Computed values

Li₂TaNbO₆ (11-20) (R-3, No. 148), t_film = 5.2 Å by PBE0@PBE => E_vac − E_VBM 8.49 eV